Q: What does r2SCAN50 give for HfZrSeO5 [Pm, #6] (-0.5% uniaxial strain along [010])?
A: The theoretical minimum direct energy gap is 4.509 eV.

Task: estimate the WC result for Ge2TeS3 [C2] (+1% uniaxial strain along [010], other dimensions held).
Answer: theoretical minimum direct energy gap 1.757 eV

Task: estimate the rVV10 result for C6H2Br2N2O [P2_12_12_1, #19] (at 2 GPa).
Answer: theoretical minimum direct energy gap 1.687 eV

Q: What does PBEsol give for orthorhombic CaZrO3 [Pnma, #62] (+0.8% biaxial strain in the (010) plane)?
A: The theoretical minimum direct energy gap is 3.964 eV.

Q: What does ωB97X give for C24H15F6O8PSe8 [P-1] (on the lattice of C24H15F6O8PS8) (remark: doubtful)?
A: The theoretical minimum direct energy gap is 3.359 eV.

Task: estimate the r2SCAN result for Cs2ZnSi [Cmcm, #63] (-1% biaxial strain in the (001) plane).
Answer: theoretical minimum direct energy gap 0.827 eV

Q: What does HSE06+D3 give for HgInTeI [P3m1] (+1.6% biaxial strain in the (0001) plane, other dimensions held)?
A: The theoretical minimum direct energy gap is 1.197 eV, the harmonic mean of the directional hole effective masses is 0.353 m₀, the E_strain is 3.197 meV/atom and the mean in-plane normal stress in the tension-positive convention is 0.775 GPa.

Task: estimate the LDA result for Ba2TlNbO6 [R-3] (-0.8% uniaxial strain along [0001]).
Answer: theoretical minimum direct energy gap 2.478 eV